| Crystal | System | Functional | Si(central)–F(leaving) bond length [Å] |
|---|---|---|---|
| the second intermediate in the aqueous cleavage of the Si-F bond of Si(OSiH3)3-F (a cluster model of fluorinated SiO2) by water (helped by F⁻) | 3 further explicit waters, etchant at 1 mol/L, associative path; at this point: adduct | B3LYP-D4/C-PCM | 1.740 |